DFT (PBE) run on witherite (BaCO3) (space group Pnma) finished: net spin moment = 0.00 μ_B/atom
DFT (r2SCAN) run on Cd3O2Cl2 (space group P21/c) finished: shear elastic modulus = 23 GPa, Young's modulus E = 62 GPa
hybrid DFT (HSE06) run on Ag2K4Te (space group R-3m) finished: calculated band gap = 1.44 eV
an optimally tuned hybrid (PBE-based) run on MgSiF6 (space group R-3) finished: calculated difference between the minimum direct gap and the fundamental gap with the optimally tuned hybrid functional = 0.00 eV, tuned short-range exact-exchange mixing parameter = 48.1 %, spread Ω of the Wannier function used in the optimal tuning = 0.53 Å²
DFT (r2SCAN) run on RhPtGa (space group Pnma) finished: formation enthalpy = -0.55 eV/atom
r2SCAN+rVV10 run on Tl2CsF3 (space group I4/mmm) finished: net spin moment = 0.00 μ_B/atom
DFT (r2SCAN) run on V2Ga3 (space group P4/m) finished: volume = 14.0 Å³ per atom
DFT (r2SCAN) run on InRhHo (space group P-62m) finished: density ρ = 10.19 g/cm3, formation energy with respect to competing phases = 7 meV atom⁻¹, DOS(EF) = 0.52 per eV per atom